Calculated properties

NbPd (space group P4/nmm, tetragonal) by PET-OMat-S (machine-learned potential) → formation energy -0.3 eV atom⁻¹
Ba2Ca2SiGeS8 (space group Pm, monoclinic) by DD-RSH-CAM → theoretical band gap E_g 4.4 eV